Calculated properties

compound; symmetry; case; functional; remark; result; experimental value
AlIn2P2N; Cm; -; optB86b-vdW; doubtful: it includes the strain energy of another functional's geometry; E_form -0.33 eV/atom; -
Pd4HfLu3; Cm; -0.8% strain applied along the [001] axis; vdW-DF-cx; -; density of states within about 0.2 eV of the Fermi energy 0.557 states/eV per atom; -
Ti2YN3; P-3m1; -; HSE06 hybrid DFT; -; E_form -1.73 eV/atom; -
hafnium trisulfide; P21/m; strained +5.4% in shear between [100] and [010]; HSE06+D3; -; min. optical phonon freq. at Γ (imag. as negative) 68.92 1/cm; -
PtCsO6I; P312; -; WC; -; calculated smallest direct gap 1.387 eV; -
BiSn3In2Au4Sb2; I-42m; -; optB86b-vdW; -; density of states within about 0.4 eV of the Fermi energy 0.443 states/eV per atom; -
Sn3SeTe2; P3m1; -; DFT (PBEsol); -; min. optical phonon freq. at Γ (imag. as negative) 29.01 1/cm; -
RuHfSi; Pnma; -; DFT (PBEsol); -; cell volume per atom 15.5 A^3/atom; -
Co2MnMg; P4/mmm; (001) in-plane biaxial strain of -1.5%; DFT (PBEsol); -; cell volume per atom 11.9 A^3/atom; -
PtTa; Pmma; -; WC; -; "density of states within about 0.2 eV of the Fermi energy 0.796 states/eV per atom; mean Fermi speed 3.977 10⁵ m/s"; -
chalcopyrite zinc tin phosphide; -; -; PET-OMAD-S (machine-learned potential); -; E_form -0.18 eV/atom; formation enthalpy -0.224 eV/atom
GaInY; P3m1; at the lattice parameters of LaInGa; HSE06 hybrid DFT; -; calculated band gap 0.00 eV; -
SnRbP; R3m; -; PBEsol+D3(BJ); -; calculated smallest direct gap 1.084 eV; -
Tl2HSBr; P21/m; -1% strain applied along the [100] axis; DFT (PBEsol); without LO-TO splitting; highest optical phonon frequency at Γ 2480 1/cm; -
Y4Al3GaO12; P-1; -; HSE06 hybrid DFT; -; "lattice constant a 5.187 angstrom; cell parameter along the b axis 5.384 angstrom; unit-cell parameter c 7.407 angstrom; crystal density 5.606 g/cc; mean NN distance 1.973 angstrom"; -
Pd2InTi; P4/mmm; -; DFT (PBEsol); -; E_form -0.58 eV/atom; -
V2MgS2O4; C2/m; -; DFT (PBEsol); -; "hole effective mass mh* harmonically averaged over directions 2.272 m_e; modulus of rigidity (Hill average) 26.27 GPa; VRH-averaged elastic modulus E 67.16 GPa; maximum zone-centre phonon frequency ω_max of the modelled cell 863.4 1/cm; mixing enthalpy with respect to C2/m MgV2O6 and C2/m MgV2S6 20.78 meV/atom; ν_VRH 0.278"; -
BiAl2SbO8; Cmmm; -; HSE06 hybrid DFT; -; calculated band gap 2.41 eV; -
tribarium silicate; P-43m; -; r²SCAN+D4; -; E_form -3.11 eV/atom; -
AlPt2Sc; P63/mmc; at the lattice parameters of ScPt2Sn; r2SCAN meta-GGA; -; "phonon-limited basal-plane resistivity at 300 K 26.06 uOhm cm; phonon resistivity ρph parallel to c at T = 300 K 35.19 uOhm cm; total EPC strength λ 0.540; average distance an electron travels between collisions at 300 K 4.935 nm"; -
Bi3Sb2Se; P-3m1; at the lattice parameters of Bi3Sb2Te; HSE06 hybrid DFT; -; density of states within about 0.2 eV of the Fermi energy 0.581 states/eV per atom; -
YLuRu4Ge2Si2; Amm2; -; r2SCAN meta-GGA; -; "density of states within about 0.4 eV of the Fermi energy 0.456 states/eV per atom; maximum zone-centre phonon frequency ω_max of the modelled cell 400.8 1/cm; mixing enthalpy with respect to I4mm YRu2GeSi and I4mm LuRu2GeSi 1.001 meV/atom"; -
LaSc4; I4/mmm; +1.2% uniaxial strain along [001]; SevenNet-l3i5 (machine-learned potential); -; "energy relative to the unstrained structure 0.549 meV/atom; σ (uniaxial, tension positive) 0.562 GPa"; -
ordered Hg0.25Zn0.75S0.25Te0.75; P3m1; (10-10) in-plane biaxial strain of +1.6%; GAM; without LO-TO splitting; highest optical phonon frequency at Γ 265 1/cm; -